{"compound": "BaGe4O9 (barium tetragermanate)", "space_group": "P321, no. 150", "method": "PBEsol ΔSCF", "Stokes shift of the Ce³⁺ emission [eV]": 0.17}
{"compound": "Ca6HfO8", "space_group": "Fm-3m", "method": "r2SCAN+U ΔSCF", "Stokes shift of the Ce³⁺ emission [eV]": 0.26}
{"compound": "Sr2SiS4", "space_group": "P2_1/m, no. 11", "system": "site: Sr1", "method": "r2SCAN+U ΔSCF", "Stokes shift of the Ce³⁺ emission [eV]": 0.37}
{"compound": "YAG (yttrium aluminum garnet)", "space_group": "Ia-3d, no. 230", "method": "r2SCAN+U ΔSCF", "Stokes shift of the Ce³⁺ emission [eV]": 0.33}